Simulation summary

Within HSE06+D3, an ultrathin sheet of silicon phosphide (R3m) (1L) is found to have a mean electron effective mass of 0.24 electron masses.
A film, in (100) orientation, of ScHfSn (thickness ≈ 8 Å, indexed as {110} in the underlying tetragonal cell) was studied in MS1, where its work function equals 3.72 eV.
a (001)-oriented magnesium orthogermanate surface (Fddd) (film thickness 8.1 Å) was studied in HISS, where its computed smallest direct gap equals 5.526 eV. As measured, Mg2GeO4 (spinel, Fd-3m) has an optical gap of 5.1 eV (film, spectroscopic ellipsometry).
Within DFT (r2SCAN), a (100)-oriented VMn₂Al₅ surface (I4/mmm) (film thickness 5.7 Å) (remark: doubtful) is found to have a work function of 4.54 eV.
a (010)-oriented RbCaBrI₂ surface (P2₁/m) (film thickness 6.9 Å) was studied in HISS, where its computed band gap equals 4.74 eV.
Within DFT (PBEsol), a (010)-oriented Ti₆C₅O surface (C2/m) (film thickness 13.6 Å) is found to have a work function of 4.04 eV.
a (001)-oriented LaPd₂Au surface (Pmma) (film thickness 13.7 Å) was studied in vdW-DF, where its density of states within about 0.2 eV of the Fermi level equals 0.416 states/eV per atom.
Mo substituting for Ti in TiNi2Al3 (P4/mmm) (1 in 4) was studied in TASK, where its density of states within about 0.4 eV of the Fermi level equals 0.439 states/eV per atom.
Substitutional arsenic on the nitrogen site in Zr₂InN (P6₃/mmc) (substitution level 1/8) was studied in DFT (PBEsol), where its density of states within about 0.4 eV of the Fermi level equals 0.415 states/eV per atom.
The (100) surface of Ti3PdAl2 (Cmmm) (7.6 Å film) was studied in hybrid DFT (HSE06) (remark: doubtful: it includes the strain energy of another functional's geometry), where its surface energy equals 1.94 J/m².
Within vdW-DF-C09, a neutral vacancy on the germanium sublattice (site 1 of 3) in La₂Ir₃ZnGe₄ (C222) (relative to the pure elements, supercell of 30 atoms) (remark: doubtful: it includes the strain energy of another functional's geometry) is found to have a formation energy of 1.66 eV.
Within hybrid DFT (HSE06), a (110)-oriented lead zirconate surface (P2₁/c) (film thickness 8.7 Å) is found to have a computed smallest direct gap of 3.134 eV.
A neutral hafnium-on-niobium antisite defect (site 1 of 2) in HfNb₂VN₄ (P3m1) (calculated in a cell of 32 atoms) was studied in TM, where its density of states within about 0.4 eV of the Fermi level equals 0.333 states/eV per atom.
BiAl₂BO₆ (C2) was studied in DFT (PBEsol), where its bulk modulus equals 92 GPa.
Within LAK, a (110)-oriented ordered PbS₀.₅Se₀.₅ surface (I4₁/amd) (film thickness 10.6 Å) is found to have an electron affinity of 4.12 eV.
Substitutional carbon on the nitrogen site (site 3 of 4) in NbW₃Al₂N₆ (R3) (16.7% C substitution) was studied in DFT (PBEsol), where its density of states within about 0.4 eV of the Fermi level equals 0.379 states/eV per atom.
The (10-11) surface of Ta6Ni7 (R-3m) (4.1 Å film) was studied in DFT (PBEsol), where its density of states within about 0.2 eV of the Fermi level equals 1.234 states/eV per atom.
Within DFT (r2SCAN), a neutral As vacancy (next to 3 Al and 1 Ga) in Ga2AlB2As5 (R3m) (30-atom cell, from the pure elements) is found to have a formation energy of 2.97 eV.
A neutral cobalt-on-iron antisite defect (next to 4 B, 1 Co, 7 Fe and 3 Mn) in MnFe₆CoB₄ (Cmm2) (relative to the pure elements, supercell of 36 atoms) was studied in hybrid DFT (HSE06) (remark: doubtful: it includes the strain energy of another functional's geometry), where its formation energy equals -0.05 eV.
Within HSEsol, InSb₃Se₆ (P2₁/m) is found to have a computed band gap of 0.79 eV.
a (010)-oriented Ba₃IrO₆ surface (C2/m) (film thickness 12.0 Å) was studied in DFT (PBEsol) (remark: not the ground state), where its surface energy equals 0.71 J/m².
A substitutional gold atom in hexagonal diamond silicon (P6₃/mmc) (substitution level 1/48) was studied in r²SCAN+rVV10, where its substitution energy equals 1.62 eV.
Within hybrid DFT (HSE06), the (010) surface of orthorhombic BeSiN2 (Pna21) (8.6 Å film) is found to have a surface energy of 2.60 J/m².
Substitutional cadmium on the titanium site (site 1 of 2) in γ-trititanium pentoxide (substitution level 1/12) was studied in DFT (r2SCAN), where its substitution energy equals 3.71 eV.
Within hybrid DFT (HSE06), a (001)-oriented copper molybdate-III surface (film thickness 11.6 Å) (remark: not the ground state; doubtful: two programs disagree under PBEsol) is found to have a net magnetic moment of 0.17 μB per atom.
Within DFT (PBEsol), a film, in (0001) orientation, of TaNi₃ (~13 Å thick, outermost Ni replaced by Fe) is found to have a net magnetic moment of 0.37 μB per atom.
Cu₇GaAl₄ (P1̄) was studied in PET-OMat-S (machine-learned potential), where its shear modulus (Hill average) equals 49.84 GPa, its Young's modulus (Hill average) equals 130.7 GPa, its Poisson's ratio (Hill average) equals 0.311, its longitudinal speed of sound in a polycrystal equals 5.253 km/s, its transverse speed of sound in a polycrystal equals 2.751 km/s and its elastic Debye temperature equals 388.8 K.
Within r²SCAN+D3(BJ), InSiTe3 (P-31m) is found to have a lattice constant a of 7.082 Å and a lattice constant c of 7.188 Å.
Pd₄Ag₃ (I4/mmm) was studied in hybrid DFT (HSE06) (remark: doubtful: it includes the strain energy of another functional's geometry), where its formation energy equals -0.09 eV per atom.
A neutral tellurium-on-sulfur antisite defect (site 5 of 5) in ordered MoS₁.₂₅Te₀.₇₅ (Pm) (calculated in a cell of 24 atoms) was studied in HSE06+D3(BJ), where its computed widest gap near the Fermi level equals 1.165 eV and its computed gap between filled and empty levels equals 1.165 eV.
EuMgAl₃ (F222) was studied in DFT (r2SCAN), where its net magnetic moment equals 1.41 μB per atom.
A neutral vacancy on the nitrogen sublattice (next to 2 Hf, 1 Ti and 3 Zr) in HfZr₄TiN₆ (Pm) (calculated in a cell of 24 atoms) was studied in AM05, where its density of states within about 0.4 eV of the Fermi level equals 0.358 states/eV per atom.